## NH2 adsorbed on Ru(0001) precovered with 1.3 chd per nm², 1.59 nm² cell, chd: 1,3-cyclohexadiene
rev-vdW-DF2 results
remark: the search may have missed a lower arrangement of the layer
shortest bond from adsorbate N to surface Ru: 2.12 Å
N-H bond length within the adsorbate: 1.02 Å

## Co(CO)₃(NO) adsorbed at the bare (110) facet of RuAl, coverage 1.00 per nm², intact
rev-vdW-DF2 results
remark: at best metastable, as a reacted form is lower in r2SCAN+rVV10
shortest bond from adsorbate N to surface Ru: 1.98 Å

## 1,2,4-triazole adsorbed on bare RuO2(110), coverage 0.85 per nm², intact
rev-vdW-DF2 results
shortest bond from adsorbate N to surface Ru: 2.12 Å